formula  space group  case  method  remark  result
Pd5ZrCa4  -  slab model of the (110) surface, ~10 Å thick ({110} of the parent cubic lattice), outermost Ca replaced by La  r2SCAN  -  work function 2.82 eV
PdSrSb  I41md, #109  (100) surface plane, 11.2 Å thin film  r2SCAN  -  surface energy 0.93 J/m2
SbSe2  C2/m, #12  2D form, 1 layer thick  LDA  -  mean electron effective mass 0.31 m_e
Np4AsP3  Im-3m, #229  -  r2SCAN  -  formation energy -1.05 eV/atom
GaInB2As3Sb  P1, #1  -  r2SCAN  -  mean distance from Ga to its 4 nearest neighbours 2.505 Å
Mo2Cr  P-3m1  -  LDA  -  density of states within about 0.2 eV of the Fermi level 0.748 states/eV per atom; mean Fermi velocity 5.723 10⁵ m/s
Pd7Co  Fm-3m, #225  -  PBEsol  -  density of states within about 0.4 eV of the Fermi level 1.456 states/eV per atom; spin polarisation near the Fermi level -40.28 %; largest spin moment on one atom 2.194 μB
MnLaF5  C2/c, #15  Ca_La, 1 in every 4 substituted  BEEF-vdW  not the ground state  net spin moment of the cell 19 μB; largest spin moment on one atom 4.384 μB
Mg3Zr4  P63/m  Sn substituting for Mg, 1 in 12  PET-OMat-S (machine-learned potential)  -  substitution energy -1.05 eV
CaIn3Bi2  C2/c  (001) surface, 4.5 Å film  HSE06  doubtful: it includes the strain energy of another functional's geometry  surface energy 0.45 J/m2
GaSiO3  P-31m  (10-11) surface, 10.1 Å film  r2SCAN  -  computed smallest direct gap 3.815 eV
ZnBeTe2  Pmn21, #31  -  PBEsol  -  static dielectric constant 10.1
KTlTe5  Cm  Hg substituting for Tl, 1 in 4  r2SCAN+rVV10  -  substitution energy 1.08 eV
GaCd2AgTe4  I-42m, #121  In_Ga, 1 in every 4 substituted  r2SCAN  -  lattice constant a 6.487 Å; lattice constant c 12.69 Å; mean distance from the doped site to its 4 nearest neighbours 2.802 Å; change in volume per atom 1.307 %
PtSiS3  C2/m  -  rev-vdW-DF2  -  median energy of the optical transitions 5.071 eV
MgPtNiAl  F-43m  (110) surface, 17.0 Å film  LDA  doubtful: it includes the strain energy of another functional's geometry  surface energy 1.52 J/m2
NbK2Cl6  P-3m1, #164  (10-10) surface plane, 11.9 Å thin film  LDA  -  density of states within about 0.2 eV of the Fermi level 1.163 states/eV per atom
Pd3Pt2Fe4  C2/m, #12  (100) surface plane, 12.0 Å thin film  HSE06  -  computed band gap 0.00 eV
Bi2AsS2  C2/m, #12  (010) surface plane, 8.1 Å thin film  r2SCAN  -  electron affinity 5.05 eV
HfGe  Fm-3m  (001) surface, 5.4 Å film  HSE06  -  density of states within about 0.2 eV of the Fermi level 0.280 states/eV per atom
CdCrO6I  P312, #149  V_O[0], 27-site supercell, all Δμ = 0 relative to the elemental phases  PBEsol  not the ground state; doubtful: the cell isn't fully relaxed  formation energy 1.51 eV
AgAu  Pmma, #51  (001) surface plane, 10.0 Å thin film  r2SCAN+rVV10+SOC  -  density of states within about 0.2 eV of the Fermi level 0.282 states/eV per atom
MnBa3N3  P63/m, #176  (0001) surface plane, 13.6 Å thin film  PET-OMat-S (machine-learned potential)  -  surface energy 0.31 J/m2
Al4Ga3InAs8  Pm, #6  As_Ga[0] (site 1 of 3), simulation box of 32 atoms  PBEsol  -  computed gap between filled and empty levels 0.000 eV